Computed values

1. Cu4 Mo1 Ta1 Ti6 in I4/mmm: HSEsol mean density of states in a window of roughly ±0.4 eV centred on E$_F$ 0.927 states/eV per atom, frequency of the highest optical mode at Γ in the computed cell 280.2 cm^-1
2. Co$_2$NiSi$_3$ in P-3m1: r²SCAN mean density of states in a window of roughly ±0.2 eV centred on E$_F$ 0.424 states/eV per atom
3. Ta4NbIr5 in P4/mmm, (110) surface, 8.1 Å film: GGA-PBEsol (remark: doubtful) mean density of states in a window of roughly ±0.2 eV centred on E$_F$ 0.919 states/eV per atom
4. Sn$_3$GeSi$_2$ in I-4m2: GGA-PBEsol (remark: doubtful: it relaxed to a cell whose proportions differ from the given one's by over 8%) V/N 27.5 Å^3/atom
5. Ba$_4$Au$_3$ in P-1, hafnium substitutional on barium (Hf$_{\mathrm{Ba}}$) (5-fold site), substitution level 1/20: r²SCAN unit cell dimension a 4.734 Å, b-axis lattice constant 8.150 Å, c-axis lattice parameter 8.860 Å, average distance from the dopant site to its 5 nearest neighbors 2.763 Å, relative variation of the volume per atom -2.785 %
6. Ti$_3$Zn$_3$N in Fd-3m, cobalt substitutional on zinc (Co$_{\mathrm{Zn}}$) (6-fold site), substitution level 1/12: r²SCAN ΔE$_{sub}$ 0.47 eV
7. LaTiNbO$_6$ in C2, sulfur substitutional on oxygen (S$_{\mathrm{O}}$) (site 2 of 6), substitution level 1/24: SevenNet-0 (machine-learned potential) (remark: doubtful: the cells may differ in a second way, such as a distortion that only some of them made, so their differences needn't come from the stated change) ΔE$_{sub}$ 3.06 eV
8. (11-20)-oriented Nb$_4$AlC$_2$P surface in P-6m2, 6.4 Å thick: DFT-LDA (remark: doubtful: it includes the strain energy of another functional's geometry) specific surface energy 2.97 J m-2
9. Hf$_2$TaCo$_4$Ge$_2$Si$_2$ in Imm2: r²SCAN heat of formation -0.60 eV per atom
10. In2TeSe in R-3m, neutral Se-on-Te antisite, 28-atom cell, from the pure elements: r²SCAN-L (remark: doubtful: it includes the strain energy of another functional's geometry) defect formation enthalpy ΔH$_f$ -0.32 eV
11. (11-20)-oriented CoO surface in P6$_3$mc, 8.6 Å thick: DFT-LDA (remark: not the ground state; doubtful: it includes the strain energy of another functional's geometry) specific surface energy 1.51 J m-2
12. RuRhAlSi in F-43m, (110) surface, 6.2 Å film: HSE vacuum work function 4.74 eV
13. Ge$_3$NO$_4$F$_3$ in R3: rev-vdW-DF2 threshold energy for strong absorption (10 per micrometer) 4.247 eV, reflectance at 589 nm 11.98 %, RI at 589 nm 2.059, extinction coefficient κ (λ = 589 nm) 0.020, RI at 193 nm 1.792, extinction coefficient κ (λ = 193 nm) 0.954
14. tetragonal WO3 in P4/ncc, Ir substituting for W, 1 in 8: GGA-PBEsol (remark: doubtful) ΔE$_{sub}$ 7.26 eV
15. Y$_3$CuAl$_3$ in P-1, silicon substitutional on aluminum (Si$_{\mathrm{Al}}$) (next to 2 Al), substitution level 1/12: r²SCAN+SOC (remark: doubtful: it includes the strain energy of another functional's geometry) ΔE$_{sub}$ -1.08 eV
16. Pd4Cu5 in I4/mmm, (110) surface, 17.0 Å film: HSE mean density of states in a window of roughly ±0.2 eV centred on E$_F$ 0.240 states/eV per atom
17. RbKSc$_2$S$_4$ in P-6m2, neutral sulfur-site vacancy (V$_{\mathrm{S}}$) (site 2 of 2), 32-atom supercell: r²SCAN (remark: doubtful) net spin magnetic moment per cell 0.219 Bohr magnetons, maximum site-projected spin moment 0.017 Bohr magnetons
18. NbGe2 in P6422: GGA-PBEsol (remark: without LO-TO splitting) highest Γ-point phonon frequency 265 cm^-1
19. (010)-oriented Ba$_2$AuCu surface in Amm2, 11.3 Å thick: AM05 vacuum work function 1.54 eV
20. Pd4Ag in C2/m, Cu substituting for Pd (next to 4 Ag and 8 Pd), 1 in 28: HSE mean density of states in a window of roughly ±0.4 eV centred on E$_F$ 0.926 states/eV per atom
21. La$_6$Ir$_2$CoAu in R3, silver substitutional on iridium (Ag$_{\mathrm{Ir}}$) (next to 1 Au and 6 La), substitution level 1/6: r²SCAN+SOC mean density of states in a window of roughly ±0.4 eV centred on E$_F$ 0.854 states/eV per atom
22. (11-20)-oriented SrPt$_2$Ge surface in P6$_3$/mmc, 10.8 Å thick: v2-sregTM (remark: doubtful) mean density of states in a window of roughly ±0.2 eV centred on E$_F$ 0.408 states/eV per atom
23. Ti2Fe in I4/mmm, (110) surface, 6.3 Å film: rMS-RPBEl (remark: doubtful: it includes the strain energy of another functional's geometry) specific surface energy 2.14 J m-2
24. CsClF6 in R-3, (11-20) surface, 3.9 Å film: DFT-LDA CBM depth below vacuum 5.51 eV
25. Sr$_2$Cu in I4/mcm: GGA-PBEsol V/N 33.5 Å^3/atom
26. HfMoPt$_4$Si$_6$ in Pm, gallium substitutional on silicon (Ga$_{\mathrm{Si}}$) (next to 2 Hf, 2 Mo and 2 Pt), substitution level 1/12: r²SCAN+D3(BJ) mean density of states in a window of roughly ±0.4 eV centred on E$_F$ 0.296 states/eV per atom
27. Ca2B2SiO7 in P-421m, S substituting for O (next to 2 B), 1 in 28: HSE (remark: doubtful: it includes the strain energy of another functional's geometry) ΔE$_{sub}$ 6.40 eV
28. Y$_2$MnAuC in P4/mmm, oxygen substitutional on carbon (O$_{\mathrm{C}}$), substitution level 1/6: SOGGA (remark: doubtful: it includes the strain energy of another functional's geometry) ΔE$_{sub}$ -4.57 eV
29. (010)-oriented MgSc$_6$Cu$_5$ surface in Cmmm, 6.9 Å thick: r²SCAN vacuum work function 3.49 eV
30. Sc6Te5BrS6 in Imm2, middle pair: r²SCAN mean density of states in a window of roughly ±0.4 eV centred on E$_F$ 0.321 states/eV per atom
31. (11-20)-oriented TiVInC surface in P6$_3$mc, 7.6 Å thick: HSE theoretical E$_{gap}$ 0.00 eV
32. (10-10)-oriented Hf$_6$AuAs$_2$ surface in P-62m, 6.4 Å thick: MACE-MPA-0 (machine-learned potential) specific surface energy 1.42 J m-2